Simulation summary

tetragonal Al5RhRu4 [P4/mmm]; DFT (r2SCAN); electron-phonon coupling strength 0.35; relative contribution of the three lowest phonon branches to λ 34 %; superconducting transition temperature 0.12 K; Tc^aniso 0.20 K; McMillan Tc 0.14 K; superconducting transition temperature from the Allen–Dynes formula 0.14 K
orthorhombic PbBa [Cmcm]; HSE06 + SOC; a-axis electrical conductivity per relaxation time σ/τ of the undoped material at 300 K 90 ×10¹⁸ per Ω m s; a-axis electrical conductivity per relaxation time σ/τ of the undoped material at 600 K 90 ×10¹⁸ per Ω m s; a-axis electrical conductivity per relaxation time σ/τ of the undoped material at 900 K 91 ×10¹⁸ per Ω m s; σbb/τ at zero doping and T = 300 K 23 ×10¹⁸ per Ω m s; σbb/τ at zero doping and T = 600 K 24 ×10¹⁸ per Ω m s; σbb/τ at zero doping and T = 900 K 26 ×10¹⁸ per Ω m s